Calculated properties

When Au₂Bi₂Ca₃ (001) (Immm) is calculated with r2SCAN, the E_surf is 0.4 J m⁻². We ran r²SCAN+rVV10 on S₂SeZn₃ (010) (Cc) and found that its E_surf is 0.6 J m⁻². We ran r2SCAN on Bi₃NbO₇ (110) (C222₁) (remark: perhaps lowered by a distortion) and found that its E_surf is 0.6 J m⁻². We ran r²SCAN+rVV10 on AsPt₃Tl (001) (P4mm) and found that its E_surf is 0.8 J m⁻². We ran r2SCAN on La₈LuO₂₄Sc₇ (1-10) (P-1) and found that its E_surf is 1.2 J m⁻². When PtSb₂Zr₆ (20-21) (P-62m) is calculated with r2SCAN, the E_surf is 1.7 J m⁻². When the (001) surface of NaIn2PSe2 (I-4m2) is calculated with r²SCAN+rVV10 (remark: may be polar), the E_surf is 1.0 J m⁻². We ran r²SCAN+rVV10 on AgAlCd₂Te₄ (102) (I-4) and found that its E_surf is 0.4 J m⁻². We ran r2SCAN on the (013) surface of LiSrAs (Pnma) and found that its E_surf is 0.8 J m⁻². When the (201) surface of NaTi2O4 (Pnma) is calculated with r2SCAN, the E_surf is 1.1 J m⁻². When OS₈ (110) (Pca2₁) is calculated with r²SCAN+rVV10, the E_surf is 0.1 J m⁻². We ran r²SCAN+rVV10 on AuBr₄Tl (001) (C2/c) and found that its E_surf is 0.2 J m⁻².